Calculated properties

r2SCAN meta-GGA run on Cu (Fm-3m, #225), (111) cleavage through a layer of substitutional W on Cu sites, 4.52 W per nm² or 1 per 4 primitive cells of the plane, neutral cell, cut between atomic planes 2.06 Å apart (remark: not checked against measurements) finished: change in work of separation per W solute atom vs. the undoped crystal, without surface relaxation = 0.35 eV, σ_max of the rigid traction–separation curve = 24.5 GPa, change in peak cohesive stress (σ_max − σ_max,pure)/σ_max,pure = 10.3 %